Q: What does rev-vdW-DF2 give for HfZrTi₂Se₈ (space group #156) (+1% biaxial strain in the (0001) plane)?
A: The D(E) averaged from about 0.4 eV below to about 0.4 eV above E_F is 0.322 states/eV per atom, the strain energy E_s is 1.613 meV/atom and the average in-plane stress (σ_xx + σ_yy)/2 (tensile > 0) is 1.193 GPa.

Task: estimate the PBE+D4 result for a 2D sheet of GaTe (gallium telluride).
Answer: E_f -0.2 eV per atom